Simulation summary

formula  space group  method  result
Eu5(BO3)3F  Pnma  r2SCAN shifted to the HSE06 gap  long-wavelength refractive index 1.92; high-frequency dielectric constant 3.69; refractive index at 589 nm 2.03; zero-frequency electronic birefringence Δn(0) 0.026; birefringence value (Δn) at λ = 589 nm 0.065; direct absorption edge (α = 1 μm⁻¹) 2.46 eV
C13H32Br2N2O2  P1  r2SCAN+rVV10  second-order elastic constant C11 17.5 GPa; second-order elastic constant C12 8.7 GPa; second-order elastic constant C13 11.2 GPa; second-order elastic constant C22 15.5 GPa; second-order elastic constant C23 5.6 GPa; second-order elastic constant C33 23.5 GPa
TmCu2Si2  I4/mmm  r²SCAN  N_5d(EF) of Tm in states/(eV·Tm atom) 0.35; N_3d(EF) of Cu in states/(eV·Cu atom) 0.074; N_3p(EF) of Si in states/(eV·Si atom) 0.20
Na4Bi3MnSe8  R-3m  r2SCAN+rVV10  ρλ product along the least favorable axis 226 ×10⁻¹⁶ Ω m²; spin polarization of the current 100 %
TiNb2Au  P4/mmm  r²SCAN  average QTAIM charge of Ti 1.27 e; average QTAIM charge of Nb 0.31 e; average QTAIM charge of Au -1.89 e
SrLaCu2As2  P-3m1  r²SCAN  shear modulus of elasticity 50.1 GPa; Young's modulus 123 GPa; negative ratio of transverse to axial strain 0.23; calculated density 6.36 g/cm³; bulk modulus 75.1 GPa; universal elastic anisotropy index 0.14
Cs5BrCl4  I4/m  r2SCAN+rVV10  B0 16 GPa
Ca3La2Sn4  P21/c  r²SCAN  mean atomic volume 31.3 Å³ per atom
NaPuSn2Te4  P2/m  HSE06  theoretical direct band gap 1.13 eV
YAg2SnS4  P2/m  r²SCAN  B0 72 GPa
Mg2MnPd6  P42/mnm  r²SCAN  average volume of magnesium atoms by Bader partitioning 5.3 Å3; average volume of manganese atoms by Bader partitioning 11.5 Å3; average volume of palladium atoms by Bader partitioning 19.0 Å3
Mg3Pt12Sn  P4/mmm  r²SCAN  lightness (L*) 84; a* coordinate in CIELAB color space 0.00; b* 0.00; C* value in CIELAB color space 1